Simulation summary

We ran r²SCAN+rVV10 on CuHgTe₂ (space group I4̄2d) and found that its ρ is 7.44 g/cc, its energy above the lowest-energy combination of other phases is 27 meV per atom, its E_coh is 2.56 eV/atom and its N(EF) is 0.61 per eV per atom. We ran r2SCAN on La3ThH8 (space group Pm-3m) and found that its ρ is 6.17 g/cc, its energy above the lowest-energy combination of other phases is -3 meV per atom, its E_coh is 3.74 eV/atom and its N(EF) is 0.27 per eV per atom. As measured, La2Ti2O7 (monoclinic layered perovskite, P21) has a density of 5.78 g/cm³ (theoretical density from unit cell). When pyrochlore La₂Ti₂O₇ is calculated with r2SCAN, the ρ is 5.69 g/cc, the energy above the lowest-energy combination of other phases is 62 meV per atom and the E_coh is 6.94 eV/atom. We ran r2SCAN on LaHfRh (space group P4/nmm) and found that its ρ is 9.58 g/cc, its energy above the lowest-energy combination of other phases is -6 meV per atom, its E_coh is 5.89 eV/atom and its N(EF) is 0.99 per eV per atom. When BaCoSbH₂ (space group P6₃/mmc) is calculated with r2SCAN, the ρ is 6.18 g/cc, the energy above the lowest-energy combination of other phases is 96 meV per atom, the E_coh is 3.24 eV/atom and the N(EF) is 0.35 per eV per atom. We ran r²SCAN+U on BaV4O9 (space group P2/c) and found that its ρ is 4.79 g/cc and its energy above the lowest-energy combination of other phases is 7 meV per atom. When V₃O₇(OH) (space group P2₁/m) is calculated with r²SCAN+rVV10, the ρ is 3.56 g/cc, the energy above the lowest-energy combination of other phases is 27 meV per atom and the E_coh is 5.63 eV/atom. We ran r2SCAN on MnVTe3 (space group P21/m) and found that its ρ is 6.27 g/cc, its energy above the lowest-energy combination of other phases is 52 meV per atom, its E_coh is 3.46 eV/atom and its N(EF) is 0.38 per eV per atom.